Calculated properties

MgLaSn (I4/mmm), neutral lanthanum vacancy, 30-atom supercell, elemental reference states | SevenNet-l3i5 (machine-learned potential) | energy of formation: 2.34 eV
ordered TaWSe2.5Te1.5 (P1), neutral selenium vacancy (site 4 of 5), 24-atom supercell, elemental reference states | r2SCAN+rVV10 | energy of formation: 3.11 eV
K3ZrNb2O9 (P-3m1), neutral potassium vacancy (site 1 of 2), 30-atom supercell, elemental reference states | hybrid DFT (HSE06) (remark: doubtful: it includes the strain energy of another functional's geometry) | energy of formation: 5.47 eV
Sn2GeSi9 (P1), neutral tin vacancy (next to 4 Si), 24-atom supercell, elemental reference states | hybrid DFT (HSE06) (remark: doubtful: it includes the strain energy of another functional's geometry) | energy of formation: 3.65 eV
LiO (P-6m2), neutral O vacancy, 48-atom cell, O-rich | DFT (PBEsol) (remark: doubtful: the cell, or its vacuum, may be too small for this result) | energy of formation: 0.20 eV
Mg3CdZn2O6 (C222), neutral Cd-on-Zn antisite, 24-atom cell, from the pure elements | DFT (PBEsol) | energy of formation: 1.13 eV
Te2As2Se, neutral Te-on-Se antisite in a sheet, 60-atom cell, from the pure elements | PET-OMAD-S (machine-learned potential) | energy of formation: 0.40 eV
ordered Hf2.5Ti2.5Ge3 (Amm2), neutral hafnium vacancy (next to 5 Ge, 5 Hf and 5 Ti), 32-atom supercell, elemental reference states | hybrid DFT (HSE06) (remark: doubtful: it includes the strain energy of another functional's geometry) | energy of formation: 3.44 eV
ordered Mg0.125Cd0.75Zn0.125S (P-42m), neutral magnesium-on-cadmium antisite defect (site 1 of 3), 32-atom supercell, elemental reference states | r2SCAN+D4 (remark: doubtful: it includes the strain energy of another functional's geometry) | energy of formation: -1.71 eV
Al4Ti3C6 (R-3m), neutral carbon vacancy (next to 3 Al and 3 Ti), 52-atom supercell, elemental reference states | r2SCAN+rVV10 | energy of formation: 0.93 eV
IrNiGe2Si2 (R-3m), neutral silicon-on-iridium antisite defect, 24-atom supercell, elemental reference states | PET-OMat-S (machine-learned potential) | energy of formation: 1.83 eV
Y6BiSe5 (C2/m), neutral boron at an interstitial site, 36-atom supercell, elemental reference states | hybrid DFT (HSE06) (remark: doubtful: it includes the strain energy of another functional's geometry) | energy of formation: 2.72 eV
SrCO3 (Imm2), neutral O vacancy (4-fold site), 30-atom cell, from the pure elements | DFT (LDA) (remark: doubtful: it includes the strain energy of another functional's geometry) | energy of formation: 5.23 eV
SrMg6Zn4 (P-6m2), neutral zinc vacancy (9-fold site), 33-atom supercell, elemental reference states | DFT (PBEsol) | energy of formation: 0.71 eV
ScHfZn2 (P4/mmm), neutral zinc-on-hafnium antisite defect, 32-atom supercell, elemental reference states | hybrid DFT (HSE06) (remark: doubtful: it includes the strain energy of another functional's geometry) | energy of formation: 0.46 eV
InGa6As3Sb4 (Imm2), neutral Sb vacancy (site 1 of 4), 28-atom cell, from the pure elements | MS-PBEl (remark: doubtful: it includes the strain energy of another functional's geometry) | energy of formation: 1.70 eV
La2AgZn4Ge3 (P-4m2), neutral zinc vacancy (site 1 of 3), 30-atom supercell, elemental reference states | PET-MAD-S 1.6 (machine-learned potential) | energy of formation: 0.46 eV
Ag12Zn3Al (P4/mmm), neutral Ag vacancy (site 5 of 5), 32-atom cell, from the pure elements | DFT (r2SCAN) | energy of formation: 0.67 eV
TaWRu6 (P4/mmm), neutral Ta-on-W antisite, 32-atom cell, from the pure elements | DFT (PBEsol) | energy of formation: -0.58 eV
Ba2ZrGeO6 (Fm-3m), neutral germanium vacancy, 40-atom supercell, elemental reference states | r2SCAN+D3(BJ)-ATM | energy of formation: 11.99 eV
LiAgAl2Se4 (I-4), neutral silver-on-aluminum antisite defect (site 1 of 2), 32-atom supercell, elemental reference states | r2SCAN+D4 | energy of formation: 4.06 eV
LiScTi2O6 (R3), neutral lithium-on-scandium antisite defect, 40-atom supercell, elemental reference states | DFT (r2SCAN) (remark: doubtful) | energy of formation: 8.74 eV
Hf6NbC4N3 (Cm), neutral hafnium vacancy (site 5 of 6), 42-atom supercell, elemental reference states | DFT (PBEsol) | energy of formation: 6.02 eV
Ba6Mg7 (R-3m), neutral barium vacancy (15-fold site), Mg-rich case, periodic cell with 26 atoms | DFT (PBEsol) | energy of formation: 1.00 eV